HISS predicts that Be3ZnSe4 (beryllium zinc selenide) (space group P-43m, no. 215) (remark: doubtful: it includes the strain energy of another functional's geometry) has an energy of mixing from ZnSe and BeSe in the F-43m structure of 28.70 meV/atom.